Calculated properties

Task: estimate the HSE06 result for a Ca self-interstitial (Ca_i) in CaGeO3 wollastonite (remark: further charges may be stable).
Answer: (2+/0) CTL above the VBM 3.87 eV and (2+/0) CTL below the CBM 1.62 eV